Within PBE0, Br incorporated on the Cl sublattice (1-fold site) in zirconium chloride (ZrCl₄) in P1̄ (1 in every 24 substituted) is found to have a calculated maximum gap around the Fermi energy of 5.217 eV and a calculated energy separation between the highest filled and lowest empty states of 5.217 eV.